monoclinic intermetallic Ag₅Au₂Ga₂ (#12); r2SCAN; color coordinate L* 90; redness (a*) -2; b* (CIELAB color) 10; colour coordinate C* (CIELAB) 11
Sr2NiSi3 (Pmm2); r2SCAN; color coordinate L* 67; redness (a*) 3; b* (CIELAB color) -6; colour coordinate C* (CIELAB) 6
tetragonal intermetallic Fe₃Co (#123); r2SCAN; color coordinate L* 77; redness (a*) 1; b* (CIELAB color) 0.00; colour coordinate C* (CIELAB) 1
tetragonal intermetallic Ba₂RhAuGa (#129); r2SCAN; color coordinate L* 76; redness (a*) 0.00; b* (CIELAB color) 12; colour coordinate C* (CIELAB) 12
tetragonal intermetallic CaMgAu₅ (#119); r2SCAN; color coordinate L* 87; redness (a*) -4; b* (CIELAB color) 13; colour coordinate C* (CIELAB) 14
hexagonal scandium gallium arsenide (Sc₆GaAs₂) (#189); r2SCAN; color coordinate L* 74; redness (a*) 2; b* (CIELAB color) 12; colour coordinate C* (CIELAB) 12
Y2Ni3Ge2 (C2/m); r2SCAN; color coordinate L* 77; redness (a*) -4; b* (CIELAB color) 9; colour coordinate C* (CIELAB) 10
cubic intermetallic MgTiCu₂ (#225); r2SCAN; color coordinate L* 74; redness (a*) 2; b* (CIELAB color) 9; colour coordinate C* (CIELAB) 10
orthorhombic calcium gold indium silicide (Ca₂Au₃In₄Si₂) (#65); r2SCAN; color coordinate L* 79; redness (a*) 1; b* (CIELAB color) -3; colour coordinate C* (CIELAB) 3
PdCu3Zn (C2/m); r2SCAN; color coordinate L* 86; redness (a*) 1; b* (CIELAB color) 9; colour coordinate C* (CIELAB) 9
cubic intermetallic YbTl (#221); r2SCAN; color coordinate L* 82; redness (a*) 3; b* (CIELAB color) -3; colour coordinate C* (CIELAB) 4
hexagonal magnesium rhodium zinc boride (Mg₃Rh₃Zn₂B) (#189); r2SCAN; color coordinate L* 75; redness (a*) 5; b* (CIELAB color) -2; colour coordinate C* (CIELAB) 5